First-principles data

When a (110) film of FeRh (about 8 Å thick) is calculated with PBEsol, the net magnetization is 2.1 μB/atom.
When a sheet of SnPtS4 (C2/m) (3 layers) is calculated with LDA, the EA is 5.4 eV.